- Sr₂BiSbV₂O₁₀ (P1, No. 1): HSE mixing enthalpy with respect to P1̄ SrBiVO₅ and P1̄ SrSbVO₅ -2.721 meV per atom